Computed values

TiSiO4 (titanium orthosilicate) (F-43m, #216)
functional: PBE
shear modulus (Hill average): 25.74 GPa
Young's modulus (Hill average): 71.68 GPa
Poisson's ratio (Hill average): 0.393
longitudinal speed of sound in a polycrystal: 8.869 km/s
transverse speed of sound in a polycrystal: 3.731 km/s

In6SbAs2P3 (P31m), -2% biaxial strain in the (0001) plane
functional: PET-MAD-S 1.6 (machine-learned potential)
energy relative to the unstrained cell: 8.664 meV/atom
mean in-plane stress, positive in tension: -2.539 GPa

SnZrSr2O6 (Fm-3m, #225)
functional: PBE
volume: 14 Å³ per atom

MnO2 (manganese dioxide) (P42nm, #102), +3% biaxial strain in the (001) plane
functional: r2SCAN
lattice constant a: 4.523 Å
lattice constant c: 2.807 Å
density: 5.027 g/cm³
mean distance to the nearest neighbour: 1.871 Å
shortest distance from O to its first shell of neighbours: 1.871 Å
longest distance from O to its first shell of neighbours: 1.949 Å
measured: unstrained MnO2 (phase not stated): density = 5026 kg/m³ (298 K)

Ga5InN3Sb3 (Cm, #8)
functional: PBEsol
volume: 20 Å³ per atom

WMo3S8 (Imm2, #44), +0.5% biaxial strain in the (010) plane
functional: LDA
hole mass (harmonic mean over directions): 0.627 m_e
energy relative to the unstrained cell: 0.817 meV/atom
mean in-plane stress, positive in tension: 1.524 GPa

Co7Ge2Si2 (P3m1, #156)
functional: LDA
density of states within about 0.4 eV of the Fermi level: 1.073 states/eV per atom
spin polarisation near the Fermi level: -11.76 %
largest spin moment on one atom: 0.489 μB

Zn6SSe3Te2 (P3m1, #156), at 1.5 GPa
functional: GLLB-SC
calculated smallest direct gap: 0.928 eV